Simulation summary

| Crystal | Space group | Functional | Pb-site bond length averaged over the 12 nearest neighbours [Å] |
|---|---|---|---|
| In3PbBi | P21/m | PBEsol | 3.420 |